* orthorhombic GaIn₅Sr₂Zn₂ (Amm2, #38): r²SCAN formation energy per atom -0.42 eV/atom